DFT results

tetragonal HfZr4Ag (#123) was studied in PET-OMat-S (machine-learned potential), where its minimum optical phonon frequency ω_min at the Γ point (imaginary modes negative) equals 60.65 cm⁻¹.
Within r²SCAN, monoclinic Sr2ZnGa2 (#12) is found to have a minimum optical phonon frequency ω_min at the Γ point (imaginary modes negative) of 54.44 cm⁻¹.
Ba5Sr2 (R-3m) was studied in GGA-PBEsol, where its minimum optical phonon frequency ω_min at the Γ point (imaginary modes negative) equals 41.48 cm⁻¹.
Within PET-MAD-S 1.6+D3(BJ) (machine-learned potential), monoclinic NaH2I (#11) (remark: doubtful) is found to have a minimum optical phonon frequency ω_min at the Γ point (imaginary modes negative) of 37.78 cm⁻¹.
monoclinic ScTaO4 (#10) was studied in MACE-MPA-0+D3(BJ) (machine-learned potential), where its minimum optical phonon frequency ω_min at the Γ point (imaginary modes negative) equals 115.2 cm⁻¹.
Within GGA-PBEsol, hexagonal Lu2O2Se (#194) is found to have a minimum optical phonon frequency ω_min at the Γ point (imaginary modes negative) of 56.65 cm⁻¹, an average ε∞ of 5.878 and a long-wavelength index of refraction (isotropic average) of 2.424.
NaCa3Bi2H (Immm) was studied in PET-OMat-S (machine-learned potential), where its minimum optical phonon frequency ω_min at the Γ point (imaginary modes negative) equals -93.76 cm⁻¹.
Within GGA-PBEsol, tetragonal TlHBr2 (#140) is found to have a minimum optical phonon frequency ω_min at the Γ point (imaginary modes negative) of 22.03 cm⁻¹.
Y3Pd2 (P4/mbm) was studied in GGA-PBEsol, where its minimum optical phonon frequency ω_min at the Γ point (imaginary modes negative) equals 60.71 cm⁻¹.
La3In2Ga (P-3m1) was studied in GGA-PBEsol, where its minimum optical phonon frequency ω_min at the Γ point (imaginary modes negative) equals 58.89 cm⁻¹.
trigonal RbTlZn2Sb2 (#164) was studied in GGA-PBEsol, where its minimum optical phonon frequency ω_min at the Γ point (imaginary modes negative) equals 38.86 cm⁻¹.
monoclinic HfPtSi (#11) was studied in PET-OMat-S (machine-learned potential), where its minimum optical phonon frequency ω_min at the Γ point (imaginary modes negative) equals 59.82 cm⁻¹.
tetragonal Mg4MnPd5 (#123) was studied in SevenNet-l3i5 (machine-learned potential) (remark: not the ground state), where its minimum optical phonon frequency ω_min at the Γ point (imaginary modes negative) equals 41.77 cm⁻¹.
orthorhombic LuCoH3 (#63) was studied in GGA-PBEsol, where its minimum optical phonon frequency ω_min at the Γ point (imaginary modes negative) equals 96.85 cm⁻¹.
tetragonal Ba2SrZn (#99) was studied in MACE-MPA-0 (machine-learned potential), where its minimum optical phonon frequency ω_min at the Γ point (imaginary modes negative) equals 40.00 cm⁻¹.
tetragonal In3Ga2As2Sb3 (#119) was studied in SevenNet-0 (machine-learned potential), where its minimum optical phonon frequency ω_min at the Γ point (imaginary modes negative) equals 35.48 cm⁻¹.
CsRbAuP (Ama2) was studied in GGA-PBEsol, where its minimum optical phonon frequency ω_min at the Γ point (imaginary modes negative) equals 35.14 cm⁻¹.
Within GGA-PBEsol, monoclinic KZrSe2F (#11) is found to have a minimum optical phonon frequency ω_min at the Γ point (imaginary modes negative) of 29.30 cm⁻¹.
tetragonal PdNiAu6 (#139) was studied in SevenNet-l3i5 (machine-learned potential), where its minimum optical phonon frequency ω_min at the Γ point (imaginary modes negative) equals 45.63 cm⁻¹.
Within PET-OMat-S (machine-learned potential), tetragonal Ru2NiAl2 (#107) is found to have a minimum optical phonon frequency ω_min at the Γ point (imaginary modes negative) of 135.8 cm⁻¹.
monoclinic SrCuMnTe3 (#11) was studied in GGA-PBEsol, where its minimum optical phonon frequency ω_min at the Γ point (imaginary modes negative) equals 26.74 cm⁻¹.
trigonal Ti3MoRh2 (#164) was studied in GGA-PBEsol, where its minimum optical phonon frequency ω_min at the Γ point (imaginary modes negative) equals 100.5 cm⁻¹.
Within MACE-MPA-0 (machine-learned potential), tetragonal Cs3TaO4 (#121) is found to have a minimum optical phonon frequency ω_min at the Γ point (imaginary modes negative) of 30.63 cm⁻¹.
Within EAM (force field), NiCuAl2 (R3m) (remark: doubtful: it relaxed to a cell whose proportions differ from the given one's by over 8%) is found to have a minimum optical phonon frequency ω_min at the Γ point (imaginary modes negative) of 83.63 cm⁻¹.